Computed values

monoclinic Ho5Mn2O12 (space group C2/m, #12) by r2SCAN+U => bulk modulus K 174 GPa
K2PdSi5S12 (space group P4/nbm) by DFT-HSE06 => calculated smallest direct band-gap energy E_g,dir 2.62 eV
SrLaMgTaO6 (space group P21), (001) surface by DFT-r2SCAN => ionization potential 4.63 eV
tetragonal VSb2 (space group I4/mcm, #140) by DFT-r2SCAN => E_f -0.09 eV per atom